First-principles data

Y₂SSe₂ [R3̄m], lattice parameters set to Bi₂SSe₂ values by PET-OMAD-S+D3(BJ) (machine-learned potential) (remark: without LO-TO splitting) => top zone-centre optical mode 275 cm⁻¹
KHS [P2₁/m], under biaxial strain of -1.2% in the (001) plane by DFT (PBEsol) (remark: without LO-TO splitting) => top zone-centre optical mode 2549 cm⁻¹